First-principles data

compound; symmetry; functional; result
Nb₂RuSi₂; #127; r2SCAN; "⟨V_Bader⟩(Nb) 14.3 Å3; ⟨V_Bader⟩(Ru) 19.3 Å3; ⟨V_Bader⟩(Si) 13.8 Å3"
RuCuAl₂; #67; r2SCAN; density of states at the Fermi energy 0.50 per eV per atom
Hf₄CuIn; #123; r2SCAN; "absorption cross section per unit volume of a small sphere in water from 400 to 700 nm 13 μm²/μm³; absorption cross section per unit volume of a small sphere in water from 700 to 1350 nm 4.7 μm²/μm³"
CeNiCl₆; #162; r2SCAN+U+rVV10; "nearest-neighbour bond length d(Ni–Cl) 2.42 Å; nearest-neighbour bond length d(Ce–Cl) 2.63 Å"